[MACE-MPA-0 (machine-learned potential)] Ni2Pt2Co2CuMn in P4/mmm, No. 123: volume = 12.8 Å³/atom